{"compound": "aqueous cleavage of the Si-As bond of Si(OH)3-AsH2 (a cluster model of arsenic-doped silicon) by HF", "system": "3 further explicit waters, etchant at 1 mol/L, associative path", "method": "PBE0-D3(BJ)/SMD//B3LYP-D4", "remark": "this method missed its lab check; in ωB97M-V/SMD it lies below a neighboring minimum, so is no barrier from that side", "ΔG‡ of TS3 (step with 2 H transfers) with respect to the separated reactants at 25 °C [kJ mol⁻¹]": 25.6}
{"compound": "B-O bond cleavage in BF2-OSi(OH)3 (a borosilicate glass cluster model) by HF with H3O⁺ in aqueous solution", "system": "3 further explicit waters, etchant at 1 mol/L, its parts already together, associative path", "method": "r2SCAN-D4/SMD//B3LYP-D4", "remark": "this method missed its lab check; no saddle was found, so a constrained structure stands in for it", "ΔG‡ for B-O bond cleavage via TS3 measured from the separated reactants at 25 °C [kJ mol⁻¹]": 39.0}
{"compound": "aqueous Si(OH)3-NHBH2 + HF + H3O⁺ reaction (Si–N cleavage, SiBN cluster model)", "system": "3 further explicit waters, etchant at 1 mol/L, its parts already together, associative path", "method": "ωB97M-V/SMD//B3LYP-D4", "remark": "this method missed its lab check; in ωB97M-V/SMD it lies below a neighboring minimum, so is no barrier from that side", "Gibbs free energy change at 25 °C from the isolated reactants to the third transition state (transfer of hydrogen) [kJ mol⁻¹]": 50.9, "ΔG_TS4 relative to the sum of the isolated reactants (Si-N scission, T = 25 °C) [kJ mol⁻¹]": 13.3}
{"compound": "the aqueous cleavage of the Ga-N bond of Ga(OH)2(H2O)-NHGa(OH)2(H2O) (a cluster model of GaN) by oxalic acid", "system": "3 further explicit waters, etchant at 1 mol/L, a path on which the metal first binds the new group", "method": "ωB97M-V/C-PCM//B3LYP-D4", "remark": "this method missed its lab check; no saddle was found, so a constrained structure stands in for it; includes the metal's uptake of water; the metal may hold too few waters; forms with a further bridge, which can be much lower, were left out", "ΔG‡ for Ga-N bond cleavage via TS3 measured from the separated reactants at 25 °C [kJ mol⁻¹]": 1.0}
{"compound": "aqueous cleavage of the Si-O bond of Si(OH)3-OSiH3 (a cluster model of SiO2) by water (helped by acetic acid)", "system": "3 further explicit waters, etchant at 1 mol/L, associative path", "method": "r2SCAN-D4/SMD//B3LYP-D4", "remark": "this method missed its lab check; in ωB97M-V/SMD it lies below a neighboring minimum, so is no barrier from that side", "Gibbs free energy change at 25 °C from the isolated reactants to the third transition state (transfer of hydrogen) [kJ mol⁻¹]": 62.8}
{"compound": "aqueous-phase reaction of HF, aided by H3O⁺, with the silicon nitride model compound Si(NH2)3-NHSi(OH)3 to break the Si–N bond", "system": "3 further explicit waters, etchant at 1 mol/L, its parts already together, associative path", "method": "ωB97M-V/C-PCM//B3LYP-D4", "remark": "this method missed its lab check; in ωB97M-V/SMD it lies below a neighboring minimum, so is no barrier from that side", "Gibbs free energy change at 25 °C from the isolated reactants to the third transition state (transfer of hydrogen) [kJ mol⁻¹]": -90.5, "ΔG_TS4 relative to the sum of the isolated reactants (H transfer, T = 25 °C) [kJ mol⁻¹]": -97.7, "Gibbs energy of the seventh transition state relative to the separated reactants (H transfer, 25 °C) [kJ/mol]": -135.6}
{"compound": "aqueous cleavage of the Si-H bond of SiH-H on an edge of a ten-atom cage cut from silicon and capped with H, as on a (100) face (a cluster model of silicon) by OH⁻", "system": "3 further explicit waters, etchant at 1 mol/L, associative path", "method": "ωB97M-V/C-PCM//B3LYP-D4", "remark": "this method missed its lab check; in ωB97M-V/SMD it lies below a neighboring minimum, so is no barrier from that side", "Gibbs free energy change at 25 °C from the isolated reactants to the third transition state (transfer of hydrogen) [kJ mol⁻¹]": 49.0}
{"compound": "oxidation of the Ge–Ge bond in the Ge model cluster GeF3-GeH3 by aqueous H2O2", "system": "3 further explicit waters, etchant at 1 mol/L, multistep oxidation", "method": "LC-ωPBE-D3(BJ)/SMD//B3LYP-D4", "remark": "this method missed its lab check; no saddle was found, so a constrained structure stands in for it", "G(TS3, Ge-O breaking + H transfer) − G(separated reactants) at 25 °C [kJ mol⁻¹]": 68.2}
{"compound": "the aqueous cleavage of the B-O bond of BF2-OSi(OH)3 (a cluster model of borosilicate glass) by acid hydrolysis with H3O⁺", "system": "3 further explicit waters, etchant at 1 mol/L, associative path", "method": "PBE0-D3(BJ)/SMD//B3LYP-D4", "remark": "this method missed its lab check; no saddle was found, so a constrained structure stands in for it; probably too high, as the hydronium must stay beside the bond", "G(TS3, B-O breaking + H transfer) − G(separated reactants) at 25 °C [kJ mol⁻¹]": 43.5}
{"compound": "hydrolytic Si–N scission mediated by aqueous H2SO4 in a Si(NHSiH3)3-NH2 cluster representing silicon nitride", "system": "3 further explicit waters, etchant at 1 mol/L, its parts already together, associative path", "method": "ωB97M-V/C-PCM//B3LYP-D4", "remark": "this method missed its lab check; in ωB97M-V/SMD it lies below a neighboring minimum, so is no barrier from that side", "Gibbs free energy change at 25 °C from the isolated reactants to the third transition state (transfer of hydrogen) [kJ mol⁻¹]": -9.7}
{"compound": "Si–O bond cleavage in SiF3-OSi(OSiH3)3 (a cluster model of SiO2) by HF2⁻ in aqueous solution", "system": "3 further explicit waters, etchant at 1 mol/L, associative path", "method": "r2SCAN-D4/SMD//B3LYP-D4", "remark": "this method missed its lab check; in ωB97M-V/SMD it lies below a neighboring minimum, so is no barrier from that side", "Gibbs free energy change at 25 °C from the isolated reactants to the third transition state (transfer of hydrogen) [kJ mol⁻¹]": -54.2}
{"compound": "Si–O scission by 2 HF(aq) in the Si(OH)F2-OSiH3 cluster representing SiO2", "system": "3 further explicit waters, etchant at 1 mol/L, its parts already together, associative path", "method": "ωB97M-V/SMD//B3LYP-D4", "remark": "this method missed its lab check; in ωB97M-V/SMD it lies below a neighboring minimum, so is no barrier from that side", "ΔG‡ of TS3 (step with 4 H transfers) with respect to the separated reactants at 25 °C [kJ mol⁻¹]": 28.3, "Gibbs free energy of TS5 (H transfer) relative to the separated reactants at 25 °C [kJ mol⁻¹]": -3.3}
{"compound": "Si-Si scission by H2O(l) (Si model cluster: Si(SiH3)F2-SiH3)", "system": "3 further explicit waters, in pure water, associative path", "method": "r2SCAN-D4/SMD//B3LYP-D4", "remark": "this method missed its lab check; in ωB97M-V/SMD it lies below a neighboring minimum, so is no barrier from that side", "ΔG‡ of TS3 (step with 3 H transfers) with respect to the separated reactants at 25 °C [kJ mol⁻¹]": 48.1}
{"compound": "aqueous cleavage of the In-O bond of In(OH)2(H2O)-OIn(OH)2(H2O) (a cluster model of In2O3) by oxalic acid", "system": "3 further explicit waters, etchant at 1 mol/L, a path on which the metal first binds the new group", "method": "PBE0-D3(BJ)/SMD//B3LYP-D4", "remark": "this method missed its lab check; no saddle was found, so a constrained structure stands in for it; includes the metal's uptake of water; the metal may hold too few waters; forms with a further bridge, which can be much lower, were left out", "ΔG‡ for In-O bond cleavage via TS3 measured from the separated reactants at 25 °C [kJ mol⁻¹]": -81.3}
{"compound": "aqueous-phase reaction of HF, aided by H3O⁺, with the silicon nitride model compound Si(NHSiH3)(NH2)2-NHSiH3 to break the Si–N bond", "system": "3 further explicit waters, etchant at 1 mol/L, its parts already together, associative path", "method": "r2SCAN-D4/SMD//B3LYP-D4", "remark": "this method missed its lab check; in ωB97M-V/SMD it lies below a neighboring minimum, so is no barrier from that side", "Gibbs free energy change at 25 °C from the isolated reactants to the third transition state (transfer of hydrogen) [kJ mol⁻¹]": -71.1}
{"compound": "the aqueous cleavage of the Zn-O bond of Zn(OH)(H2O)2-OIn(OH)2(H2O) (a cluster model of an oxide of In, Ga, Zn or Sn, such as IGZO or ITO) by oxalic acid", "system": "3 further explicit waters, etchant at 1 mol/L, a path on which the metal first binds the new group", "method": "r2SCAN-D4/SMD//B3LYP-D4", "remark": "this method missed its lab check; no saddle was found, so a constrained structure stands in for it; includes the metal's uptake of water; the metal may hold too few waters; forms with a further bridge, which can be much lower, were left out", "ΔG‡ for Zn-O bond cleavage via TS3 measured from the separated reactants at 25 °C [kJ mol⁻¹]": -64.5}
{"compound": "reaction in which aqueous F⁻ cleaves the Si-H bond of Si(OH)3-H", "system": "3 further explicit waters, etchant at 1 mol/L, associative path", "method": "r2SCAN-D4/SMD//B3LYP-D4", "remark": "this method missed its lab check; in ωB97M-V/SMD it lies below a neighboring minimum, so is no barrier from that side", "Gibbs free energy change at 25 °C from the isolated reactants to the third transition state (transfer of hydrogen) [kJ mol⁻¹]": 24.6}
{"compound": "oxidation of the Ga–P bond in the GaP cluster model Ga(OH)2(H2O)-PH2 by Br2 in aqueous solution", "system": "3 further explicit waters, etchant at 1 mol/L, multistep oxidation", "method": "PBE0-D3(BJ)/SMD//B3LYP-D4", "remark": "this method missed its lab check; in ωB97M-V/SMD it lies below a neighboring minimum, so is no barrier from that side; the vibrations don't confirm a saddle; includes the metal's uptake of water; the metal may hold too few waters", "Gibbs energy of the third transition state relative to the separated reactants (Ga-Br forms and P-Br breaks, 25 °C) [kJ/mol]": -169.9}
{"compound": "aqueous SiF3-OSi(OH)F2 + HF + H3O⁺ reaction (Si–O cleavage, SiO2 cluster model)", "system": "3 further explicit waters, etchant at 1 mol/L, its parts already together, associative path", "method": "LC-ωPBE-D3(BJ)/SMD//B3LYP-D4", "remark": "this method missed its lab check; in ωB97M-V/SMD it lies below a neighboring minimum, so is no barrier from that side", "Gibbs free energy change at 25 °C from the isolated reactants to the third transition state (transfer of hydrogen) [kJ mol⁻¹]": 25.6, "ΔG_TS4 relative to the sum of the isolated reactants (Si-O scission, T = 25 °C) [kJ mol⁻¹]": 38.7}
{"compound": "aqueous cleavage of the Si-Ge bond of Si(OSiH3)3-GeH3 (a cluster model of SiGe under its native oxide) by HF", "system": "3 further explicit waters, etchant at 1 mol/L, associative path", "method": "PBE0-D3(BJ)/SMD//B3LYP-D4", "remark": "this method missed its lab check; in ωB97M-V/SMD it lies below a neighboring minimum, so is no barrier from that side", "Gibbs free energy change at 25 °C from the isolated reactants to the third transition state (transfer of hydrogen) [kJ mol⁻¹]": 37.2}
{"compound": "aqueous cleavage of the Si-O bond of SiF2-O in the ring SiF2O(SiH2O)3 (a cluster model of SiO2) by HF2⁻", "system": "3 further explicit waters, etchant at 1 mol/L, associative path", "method": "LC-ωPBE-D3(BJ)/SMD//B3LYP-D4", "remark": "this method missed its lab check; in ωB97M-V/SMD it lies below a neighboring minimum, so is no barrier from that side", "Gibbs free energy change at 25 °C from the isolated reactants to the third transition state (transfer of hydrogen) [kJ mol⁻¹]": -7.1}
{"compound": "Si–Si bond rupture in aqueous medium with HF2⁻ as the etching species (silicon represented by the cluster SiH2(SiH3)–SiH3)", "system": "3 further explicit waters, etchant at 1 mol/L, associative path", "method": "ωB97M-V/C-PCM//B3LYP-D4", "remark": "this method missed its lab check; in ωB97M-V/SMD it lies below a neighboring minimum, so is no barrier from that side", "Gibbs free energy of TS3 (Si–F bond formation with H transfer) relative to the separated reactants at 25 °C [kJ mol⁻¹]": 103.6}
{"compound": "hydrolytic Si–N scission by liquid H2O in a Si(NHSiH3)(NH2)2-NH2 cluster representing silicon nitride", "system": "3 further explicit waters, in pure water, associative path", "method": "PBE0-D3(BJ)/SMD//B3LYP-D4", "remark": "this method missed its lab check; in ωB97M-V/SMD it lies below a neighboring minimum, so is no barrier from that side", "Gibbs free energy change at 25 °C from the isolated reactants to the third transition state (transfer of hydrogen) [kJ mol⁻¹]": -5.8}
{"compound": "the aqueous cleavage of the Si-O bond of Si(OH)3-OSi(OH)3 (a cluster model of SiO2) by water (helped by acetic acid)", "system": "3 further explicit waters, etchant at 1 mol/L, associative path", "method": "ωB97M-V/SMD//B3LYP-D4", "remark": "this method missed its lab check; in ωB97M-V/SMD it lies below a neighboring minimum, so is no barrier from that side", "ΔG‡ for Si-O bond cleavage via TS3 measured from the separated reactants at 25 °C [kJ mol⁻¹]": 67.0}
{"compound": "aqueous cleavage of the Si-O bond of SiF3-OSO2OH (a cluster model of SiO2 in sulfuric acid) by water (helped by H3PO4)", "system": "3 further explicit waters, etchant at 1 mol/L, associative path", "method": "ωB97M-V/SMD//B3LYP-D4", "remark": "this method missed its lab check; in ωB97M-V/SMD it lies below a neighboring minimum, so is no barrier from that side", "Gibbs free energy change at 25 °C from the isolated reactants to the third transition state (transfer of hydrogen) [kJ mol⁻¹]": -53.5}
{"compound": "aqueous cleavage of the Si-O bond of Si(OH)3-OH by NH2OH (by its O)", "system": "3 further explicit waters, etchant at 1 mol/L, associative path", "method": "DLPNO-CCSD(T)/CBS//B3LYP-D4 plus ωB97M-V/SMD solvation", "remark": "this method missed its lab check; in ωB97M-V/SMD it lies below a neighboring minimum, so is no barrier from that side", "ΔG‡ for Si-O bond cleavage via TS3 measured from the separated reactants at 25 °C [kJ mol⁻¹]": 73.2}
{"compound": "aqueous Si(GeH3)(OH)2-GeH3 + HF + H3O⁺ reaction (Si–Ge cleavage, SiGe cluster model)", "system": "3 further explicit waters, etchant at 1 mol/L, its parts already together, associative path", "method": "r2SCAN-D4/SMD//B3LYP-D4", "remark": "this method missed its lab check; in ωB97M-V/SMD it lies below a neighboring minimum, so is no barrier from that side", "ΔG‡ of TS3 (step with 2 H transfers) with respect to the separated reactants at 25 °C [kJ mol⁻¹]": 47.9}
{"compound": "aqueous cleavage of the Si-O bond of Si(OSiH3)2(CH3)-OSiH3 (a cluster model of a low-k organosilicate) by HF with acetic acid", "system": "3 further explicit waters, etchant at 1 mol/L, its parts already together, associative path", "method": "PBE0-D3(BJ)/SMD//B3LYP-D4", "remark": "this method missed its lab check; in ωB97M-V/SMD it lies below a neighboring minimum, so is no barrier from that side", "ΔG‡ for Si-O bond cleavage via TS3 measured from the separated reactants at 25 °C [kJ mol⁻¹]": 58.1}
{"compound": "the aqueous cleavage of the Si-N bond of Si(OH)2-NH in the ring Si(OH)2NH(SiH2NH)3 (a cluster model of silicon nitride) by F⁻", "system": "3 further explicit waters, etchant at 1 mol/L, associative path", "method": "r2SCAN-D4/SMD//B3LYP-D4", "remark": "this method missed its lab check", "G(TS3, Si-N breaking + H transfer) − G(separated reactants) at 25 °C [kJ mol⁻¹]": 58.3, "free energy of the product complex with respect to the isolated reactants at 25 °C [kJ mol⁻¹]": -6.5}
{"compound": "hydrolytic scission by liquid water of the silicon–nitrogen bond in SiH(NH2)2-NHSiH3 (a cluster representing hydrogen-rich nitride or polysilazane)", "system": "3 further explicit waters, in pure water, associative path", "method": "PBE0-D3(BJ)/SMD//B3LYP-D4", "remark": "this method missed its lab check; in ωB97M-V/SMD it lies below a neighboring minimum, so is no barrier from that side", "Gibbs free energy change at 25 °C from the isolated reactants to the third transition state (transfer of hydrogen) [kJ mol⁻¹]": 13.3}
{"compound": "the aqueous cleavage of the Si-N bond of Si(NH2)2F-NHSiH3 (a cluster model of silicon nitride) by H2PO4⁻", "system": "3 further explicit waters, etchant at 1 mol/L, associative path", "method": "LC-ωPBE-D3(BJ)/SMD//B3LYP-D4", "remark": "this method missed its lab check; no saddle was found, so a constrained structure stands in for it", "ΔG‡ for Si-N bond cleavage via TS3 measured from the separated reactants at 25 °C [kJ mol⁻¹]": 18.6}
{"compound": "the aqueous cleavage of the Si-Ge bond of Si(OH)3-GeH3 (a cluster model of SiGe) by HF", "system": "3 further explicit waters, etchant at 1 mol/L, associative path", "method": "ωB97M-V/SMD//B3LYP-D4", "remark": "this method missed its lab check; in ωB97M-V/SMD it lies below a neighboring minimum, so is no barrier from that side", "Gibbs free energy change at 25 °C from the isolated reactants to the third transition state (transfer of hydrogen) [kJ mol⁻¹]": 27.2}